When Cr2F7 [#74] is calculated with r2SCAN+U, the ρ is 3.27 g/cc and the formation energy ΔE_cp relative to the most competing phases is 26 meV per atom.
When Hf5Sn2S12 [#10] is calculated with GGA-PBE, the ρ is 3.86 g/cc, the formation energy ΔE_cp relative to the most competing phases is 21 meV per atom and the atomization energy per atom is 5.28 eV per atom.
When CuAuF5 [#2] is calculated with GGA-PBE, the ρ is 5.63 g/cc, the formation energy ΔE_cp relative to the most competing phases is -2 meV per atom and the atomization energy per atom is 3.02 eV per atom.
We ran r2SCAN+U on manganic chloride (MnCl3) [#15] and found that its ρ is 3.01 g/cc and its density of states at the Fermi energy is 0.15 per eV per atom.
We ran r2SCAN+rVV10 on Ba3LaSb3 [#9] and found that its ρ is 5.65 g/cc and its atomization energy per atom is 4.14 eV per atom.
When Li9MoTc7O32 [#38] is calculated with r²SCAN, the ρ is 3.55 g/cc, the formation energy ΔE_cp relative to the most competing phases is 18 meV per atom and the atomization energy per atom is 5.00 eV per atom.
When hexagonal indium mononitride is calculated with r²SCAN, the ρ is 6.86 g/cc. In experiments on it, the density is 6.81 g/cm³ (298 K).
We ran r2SCAN+rVV10 on Fr2KYCl6 [#87] and found that its ρ is 3.82 g/cc.
We ran r2SCAN+rVV10 on ClO2F [Cc] and found that its ρ is 2.34 g/cc, its formation energy ΔE_cp relative to the most competing phases is 0 meV per atom and its atomization energy per atom is 2.29 eV per atom.
When ThI3F [Cmc21] is calculated with r2SCAN+rVV10, the ρ is 5.83 g/cc and the atomization energy per atom is 4.41 eV per atom.
When LuMn6Ga2Sn4 [P6/mmm] is calculated with r²SCAN, the ρ is 7.98 g/cc, the formation energy ΔE_cp relative to the most competing phases is 4 meV per atom, the atomization energy per atom is 3.48 eV per atom and the density of states at the Fermi energy is 0.59 per eV per atom.
We ran r2SCAN+D4 on WSb2O6 [Fmm2] and found that its ρ is 6.94 g/cc and its formation energy ΔE_cp relative to the most competing phases is 16 meV per atom. When WSb2O6 (tungstibite, P21212) is measured, the density is 6.9 g/cm³ (single crystal).
We ran r²SCAN on EuMgHF3 [#36] and found that its ρ is 4.89 g/cc, its formation energy ΔE_cp relative to the most competing phases is 58 meV per atom and its atomization energy per atom is 4.53 eV per atom.
When La2C2Sb [C2/m] is calculated with r²SCAN, the ρ is 5.81 g/cc, the atomization energy per atom is 5.87 eV per atom and the density of states at the Fermi energy is 0.339 per eV per atom.
We ran r²SCAN on Nd3Pt3Bi4 [#220] and found that its ρ is 11.88 g/cc, its formation energy ΔE_cp relative to the most competing phases is 78 meV per atom and its density of states at the Fermi energy is 0.67 per eV per atom.
We ran r²SCAN on KCo2Ge2 [#139] and found that its ρ is 5.23 g/cc, its atomization energy per atom is 3.60 eV per atom and its density of states at the Fermi energy is 0.54 per eV per atom.
When BaBe2B2O6 [#137] is calculated with r²SCAN, the ρ is 4.09 g/cc, the formation energy ΔE_cp relative to the most competing phases is 126 meV per atom and the atomization energy per atom is 6.38 eV per atom.
We ran GGA-PBE on CrVO4 [Cc] and found that its ρ is 4.58 g/cc, its formation energy ΔE_cp relative to the most competing phases is 50 meV per atom and its atomization energy per atom is 5.82 eV per atom.
We ran r²SCAN on TlNiCoS2 [#119] and found that its ρ is 6.94 g/cc, its formation energy ΔE_cp relative to the most competing phases is 40 meV per atom, its atomization energy per atom is 3.88 eV per atom and its density of states at the Fermi energy is 0.39 per eV per atom.
When BeHfO3 [#167] is calculated with GGA-PBE, the ρ is 7.32 g/cc, the formation energy ΔE_cp relative to the most competing phases is 113 meV per atom and the atomization energy per atom is 6.96 eV per atom.
When KLiMnS2 [#119] is calculated with r²SCAN, the ρ is 2.57 g/cc, the formation energy ΔE_cp relative to the most competing phases is -10 meV per atom and the atomization energy per atom is 3.70 eV per atom.
We ran r2SCAN+rVV10 on ZrBrCl2 [#59] and found that its ρ is 3.59 g/cc, its formation energy ΔE_cp relative to the most competing phases is 4 meV per atom and its atomization energy per atom is 4.46 eV per atom.
When YFe2O4 [#11] is calculated with r2SCAN+U, the ρ is 4.97 g/cc.
When CeMnAsO [#129] is calculated with r²SCAN, the ρ is 6.40 g/cc, the formation energy ΔE_cp relative to the most competing phases is -145 meV per atom and the atomization energy per atom is 5.37 eV per atom.